Simulation summary

trigonal MoNb₂CN₂ (P3m1)
functional: r2SCAN+rVV10+SOC
DOS within ~0.4 eV of E$_F$: 0.201 states/eV per atom

Cu$_3$NiTe$_4$ (P$\bar{4}$3m, No. 215), point defect $\mathrm{Bi_{Te}}$, sublattice concentration 1/16
functional: PBEsol
DOS within ~0.4 eV of E$_F$: 0.670 states/eV per atom

Ti$_2$Pd$_9$Ge (P4/mmm, No. 123), point defect $\mathrm{Vac_{Ge}}^{×}$, 48-atom simulation cell, with respect to the elemental phases
functional: PET-OMat-S (machine-learned potential)
E$_f$: 1.66 eV

CaLaPdCu (F-43m), Sr substituting for La, 1 in 8
functional: r2SCAN
lattice constant a: 7.194 Å
mean dopant–neighbour distance over the 8 closest atoms: 3.228 Å
volume change per atom: 0.310 %

CsYMnBr$_6$ (P312, No. 149)
functional: r2SCAN+rVV10
E$_f$: -2.03 eV/atom

Pt$_3$Cu$_8$ (C2/m, No. 12), point defect $\mathrm{C_{i}}^{×}$, 33-atom supercell, Pt-rich conditions
functional: HSE06
remark: doubtful: it includes the strain energy of another functional's geometry
E$_f$: 2.84 eV

Mg$_2$Cu$_3$P (P6$_3$/mmc, No. 194), (10$\bar{1}$0)-oriented surface, film 8.6 angstroms in thickness
functional: HISS
remark: doubtful: it includes the strain energy of another functional's geometry
surface formation energy: 1.03 J/m2

BaAgBi (P$\bar{6}$m2, No. 187), (11$\bar{2}$0)-oriented surface, film 4.9 angstroms in thickness
functional: HSE06
calculated direct gap E$_g$,dir: 0.656 eV

BeHgS$_2$ (Pna2$_1$, No. 33), (100)-oriented surface, film 9.6 angstroms in thickness
functional: MACE-MPA-0 (machine-learned potential)
surface formation energy: 0.26 J/m2

Sr$_4$ZnHg$_3$O$_8$ (R$\bar{3}$m, No. 166)
functional: LDA
electron effective mass: 0.52 m₀

Na$_2$AgCl$_3$ (Immm, No. 71), (010)-oriented surface, film 11.1 angstroms in thickness
functional: HSE06
surface formation energy: 0.14 J/m2

Ga$_3$Al$_2$As$_3$Sb$_2$ (Imm2, No. 44), point defect $\mathrm{Vac_{Al}}^{×}$ (next to 2 As and 2 Sb), 30-atom simulation cell, with respect to the elemental phases
functional: r2SCAN+D3(BJ)
remark: doubtful: it includes the strain energy of another functional's geometry
E$_f$: 3.17 eV